r2SCAN meta-GGA predicts that a (11-20) slab of Fe2Ge (P-3m1, #164) has a work function of 4.64 eV.
r²SCAN+D4 predicts that C6H10S (C2/c, #15) has a density of 1.16 g/cm³ and an energy above competing phases of 172 meV/atom.
r2SCAN meta-GGA predicts that the (001) surface of LiV2N3 (Cmcm) has a work function of 3.92 eV.
r²SCAN+rVV10 gives AgIn3Sb2Te2 (P-4m2, #115) a volume of 34.1 Å³/atom.
r²SCAN+rVV10 predicts that KNa2YBr6 (R3) has a shear modulus of 7 GPa and a Young's modulus of 18 GPa.
HSE06 hybrid DFT gives Ra2CuTeO6 (I4/mmm) a calculated band gap of 2.71 eV.
r²SCAN, harmonic predicts that K2ZnSiTe4 (I-42m, #121) has a lowest optical phonon at Γ (negative if imaginary) by r2SCAN of 55 cm⁻¹, a highest phonon at Γ without the LO shift by r2SCAN of 353 cm⁻¹, a lowest phonon among the waves that double the cell (negative if imaginary) by r2SCAN of 31 cm⁻¹, a most imaginary phonon (negative, or 0 if there is none) by r2SCAN of 0 cm⁻¹, a top of the phonon spectrum by r2SCAN of 369 cm⁻¹ and a mean phonon frequency by r2SCAN of 126 cm⁻¹.
HSE06 hybrid DFT gives Li2CaO2 (P-3m1, #164) a calculated least direct gap of 6.71 eV.
r²SCAN+rVV10 predicts that the (101) surface of AgCd2InSe4 (I-42m) has a surface energy of 0.51 J/m2.
r2SCAN meta-GGA predicts that La2RuC4 (Ibam, #72) has a shear modulus of 46 GPa and a Young's modulus of 124 GPa.
r2SCAN meta-GGA gives ScRuSi (P-62m, #189) a density of 6.28 g/cm³, an energy above competing phases of -89 meV/atom, a cohesive energy of 5.97 eV/atom and a states at Fermi level of 0.21 per eV per atom.
r2SCAN meta-GGA predicts that MnGaGe (P4/nmm, #129) has a bulk modulus of 76 GPa.
r2SCAN meta-GGA gives Mn5Ge (Cmmm) a volume of 13.9 Å³/atom.
r2SCAN meta-GGA gives Mn2GaSn (I4mm, #107) a net magnetic moment of 0.02 μB/atom.
r2SCAN meta-GGA predicts that Y3Ir7B2 (R-3m) has a net magnetic moment of 0.00 μB/atom.
r2SCAN meta-GGA gives Ca2Au4Ga3 (C2/m) a volume of 19.7 Å³/atom.
r²SCAN, from the Fermi surface predicts that TiTa4 (C2/m, #12) has a mean plasma frequency of 6.08 eV.
r2SCAN meta-GGA gives the (001) surface of CoTi2S4 (C2/m) a surface energy of 0.44 J/m2.
r²SCAN+DMFT at 600 K with a fixed double counting predicts that Al2Ti7O15 (C2/m, #12) has a magnetic ions' share of the states at the poorer edge of the gap by DMFT, taken as 0 if there is no gap or a wide band sets it of 0.00 %.
r2SCAN meta-GGA gives TiVGeC (P63mc) (remark: the magnetic order is undecided) a largest atomic moment of 0.39 μB, a magnetisation of 0.11 T, a size of the spin polarisation at Fermi level of 1 % and a lead of parallel spins over the best other order of 2 meV per magnetic atom.
r2SCAN meta-GGA predicts that Y12Co6Ge (Im-3, #204) has a shear modulus of 34 GPa and a Young's modulus of 84 GPa.
the RPA on the spins' coupling (on r²SCAN+U's orbitals) gives HgCrO(PO4) (C2/c, #15) a lead of parallel spins by the RPA of -22 meV per magnetic atom and a coupling across one anion by the RPA of -11.0 meV.
r²SCAN+U predicts that Cu2FeO4 (Imma, #74) has a calculated least direct gap of 0.64 eV.
r2SCAN meta-GGA predicts that VCr2C2 (Cmc2_1, #36) has a largest atomic moment of 1.27 μB, a magnetisation of 0.00 T, a size of the spin polarisation at Fermi level of 0.00 % and a lead of parallel spins over the best other order of -32 meV per magnetic atom.